First-principles data

ZnSb2 (space group P21/c)
functional: HSE06
lattice parameter along the a axis: 10.18 angstrom
cell parameter along the b axis: 8.532 angstrom
c: 8.881 angstrom
calculated density: 5.451 g/cm³
mean nearest-neighbor separation: 2.659 angstrom
β (conventional cell): 102.6 deg

In2TeSe (space group R-3m), neutral Se-on-Te antisite, 28-atom cell
functional: r2SCAN
average nearest-neighbor outward relaxation at the defect site: -0.102 angstrom
maximum host-atom displacement: 0.103 angstrom

C15 NbCr$_2$, nickel-for-niobium substitution (Ni$_\text{Nb}$), 1 of 8 replaced
functional: r2SCAN+SOC
density of electronic states g(E) within roughly 0.4 eV on either side of the Fermi level: 0.941 states/eV per atom

ZrW2O8 (space group P-3m1), sheet, 1 layer
functional: SevenNet-l3i5+D3(BJ) (machine-learned potential)
energy of cleavage: 0.5 J m-2

Ag$_2$PbBr$_4$ (space group C2/m)
functional: HSE03
calculated bandgap energy: 3.2 eV

Rb$_3$IrO$_4$ (space group I4/mmm), platinum-for-iridium substitution (Pt$_\text{Ir}$), 1 of 4 replaced
functional: PET-OMat-S (machine-learned potential)
substitutional energy: 1.1 eV

ZrMoSi (space group Pnma), (001) surface, 8.2 Å film
functional: HSE03
remark: doubtful: it includes the strain energy of another functional's geometry
surface energy: 2.6 J m-2

Ti2GaC MAX phase (space group P63/mmc), Si substituting for C, 12.5% Si
functional: PBEsol
density of electronic states g(E) within roughly 0.4 eV on either side of the Fermi level: 0.426 states/eV per atom

Cr5Fe3 (space group Cmmm), (010) surface, 9.9 Å film
functional: r2SCAN+rVV10
remark: doubtful
magnetization M: 1.1 μ_B/atom

HfZr$_3$CN$_3$ (space group P4mm)
functional: HSE06
density of electronic states g(E) within roughly 0.2 eV on either side of the Fermi level: 0.253 states/eV per atom

EuCd$_{11}$ (space group I4$_1$/amd), neutral interstitial cadmium (Cd$_\text{i}$), Cd-rich environment, 24 atoms per supercell
functional: r2SCAN
remark: doubtful: it includes the strain energy of another functional's geometry
ΔE$_f$: 2.0 eV

Y$_3$NiZn$_2$ (space group P2/m)
functional: r2SCAN+rVV10
V/N: 21 Å3/atom

Hf$_2$PtSi$_3$ (space group Fmmm)
functional: WC
remark: doubtful: it includes the strain energy of another functional's geometry
formation energy per atom: -0.7 eV/atom

Mg$_2$PbS$_3$ (space group P$\bar{3}$m1), (11$\bar{2}$0) slab, slab thickness = 3.8 Å
functional: WC
EA: 3.2 eV

ordered Hg$_{0.6}$Zn$_{0.4}$Te (space group F222), iodine-for-tellurium substitution (I$_\text{Te}$) (site 2 of 3), 1 of 15 replaced
functional: PBEsol
substitutional energy: 0.3 eV

WRhAl$_2$ (space group Cmmm)
functional: r2SCAN
lattice parameter along the a axis: 3.990 angstrom
cell parameter along the b axis: 3.981 angstrom
c: 7.202 angstrom
calculated density: 9.892 g/cm³
mean nearest-neighbor separation: 2.619 angstrom
average bond length from W to its 12 closest atoms: 2.823 angstrom

YMnGeO5 (space group P-1), neutral Mn vacancy (site 1 of 2), 32-atom cell
functional: r2SCAN+rVV10
cell spin magnetic moment: 3 μB
largest single-site spin moment (m$_{max}$): 2.521 μB

TaPt$_2$Pd (space group Pmmn), (100) slab, slab thickness = 13.6 Å
functional: HISS
remark: doubtful: it includes the strain energy of another functional's geometry
surface energy: 2.1 J m-2

Ti$_2$MoMn$_3$ (space group P4/mmm)
functional: PBEsol
lowest Γ-point phonon frequency excluding acoustic modes (imaginary reported as negative): 108.7 cm⁻¹

TiTaRu$_4$Al$_2$ (space group P4/mmm)
functional: SOGGA
density of electronic states g(E) within roughly 0.4 eV on either side of the Fermi level: 0.634 states/eV per atom

ordered YSc$_{1.5}$In$_{0.5}$N$_3$ (space group P4mm), cadmium-for-indium substitution (Cd$_\text{In}$), 1 of 4 replaced
functional: r2SCAN+SOC
remark: doubtful
substitutional energy: 1.3 eV

ordered Mg$_{0.25}$Zn$_{0.75}$O (space group Cmcm), (010) slab, slab thickness = 7.8 Å
functional: HSE06
remark: doubtful: it includes the strain energy of another functional's geometry
surface energy: 2.8 J m-2

CrPd$_2$O$_6$ (space group C2/m)
functional: PBEsol+DMFT
maximum long-time d-shell magnetic moment in the paramagnetic phase: 1.963 μB
maximum instantaneous local moment of a d shell: 2.348 μB
mass enhancement m*/m: 3.707

LiTiFePt (space group F-43m)
functional: r2SCAN+rVV10
remark: doubtful
magnetization M: 0.3 μ_B/atom

Ti2Pt2Cu2InAl (space group P-4m2), W substituting for Ti (14-fold site), 1 in 8
functional: HSE06
remark: doubtful
substitutional energy: 2.8 eV

InAlPo2 (space group I4/mcm)
functional: PBEsol
bulk modulus B$_0$: 29 GPa

cementite-type Cr$_3$C, (010) slab, slab thickness = 16.5 Å
functional: HSE06
remark: doubtful: it includes the strain energy of another functional's geometry
surface energy: 3.7 J m-2

Ba$_2$SrPd (space group Immm), (010) slab, slab thickness = 9.1 Å
functional: r2SCAN+SOC
density of electronic states g(E) within roughly 0.2 eV on either side of the Fermi level: 1.066 states/eV per atom

cubic calcium fluoride
functional: r2SCAN+D4
calculated bandgap energy: 8.1 eV
observed: band gap 12.5 eV

RuB (space group Immm), (010) surface, 9.8 Å film
functional: r2SCAN+SOC
density of electronic states g(E) within roughly 0.2 eV on either side of the Fermi level: 0.465 states/eV per atom

HgP$_2$ (space group Pna2$_1$), (100) slab, slab thickness = 19.6 Å
functional: HSE06
EA: 3.2 eV

Ti2Nb8Ge3Si3 (space group P1), neutral Ge-on-Nb antisite (site 2 of 4), 32-atom cell
functional: optB88-vdW
density of electronic states g(E) within roughly 0.4 eV on either side of the Fermi level: 0.644 states/eV per atom